| crystal | space group | measured | theory | result |
|---|---|---|---|---|
| olivine-type GaYCaO₄ | - | - | hybrid DFT (HSE06) | calculated direct band gap 5.38 eV; mass per unit volume 4.44 g/cm³; decomposition energy (negative if stable) -21 meV atom⁻¹ |
| Mg₆Bi₂O₉ | #39 | - | r2SCAN+U | calculated direct band gap 1.64 eV |
| ReHfCsN₄ | #147 | - | hybrid DFT (HSE06) | calculated direct band gap 2.97 eV |
| β-manganese pyrovanadate | #12 | Mn2V2O7 (phase not stated): smallest direct gap = 1.75 eV (film, optical direct transition) | r2SCAN+U | calculated direct band gap 1.29 eV |
| CsRbGd2O4 | Pmmn | - | hybrid DFT (HSE06) | calculated direct band gap 4.74 eV; calculated energy gap including spin-orbit interaction 4.67 eV |
| BiY₃O₃ | #223 | - | hybrid DFT (HSE06) | calculated direct band gap 1.31 eV; calculated energy gap including spin-orbit interaction 0.83 eV |
| MgCa₄Te₂S₃ | #166 | - | hybrid DFT (HSE06) | calculated direct band gap 2.66 eV; calculated energy gap including spin-orbit interaction 1.58 eV |
| C₃HB₂N₂ | #164 | - | hybrid DFT (HSE06) | calculated direct band gap 4.18 eV |